Simulation summary

r2SCAN gives monoclinic SiGeO4 (P21) an electron effective mass of 0.53 mₑ. LDA predicts that beta-gallium monoselenide (P63/mmc) (+3.38% shear strain between [1-100] and [0001]) has an electron effective mass of 0.10 mₑ. As measured, unstrained GaSe (hexagonal, P63/mmc) has an electron mass of 1.6 m_e (along c). r2SCAN predicts that monoclinic Al5PAs4 (Cm) (on the lattice of Ga5PAs4) (remark: doubtful) has an electron effective mass of 0.32 mₑ. rVV10 predicts that WMo3Se2Te6 (P3m1) (-1.2% biaxial strain in the (0001) plane) has an electron effective mass of 0.75 mₑ. r2SCAN gives Sc3GaO6 (R3) an electron effective mass of 1.89 mₑ. PBE predicts that SnZnSeTe (P3m1) has an electron effective mass of 0.33 mₑ. LDA gives monoclinic Hf2ZrS6 (C2/m) (+0.5% biaxial strain in the (001) plane) (remark: doubtful) an electron effective mass of 0.56 mₑ. rVV10 predicts that monoclinic ZnSiSe3 (Cm) (at 2 GPa) (remark: doubtful) has an electron effective mass of 0.92 mₑ.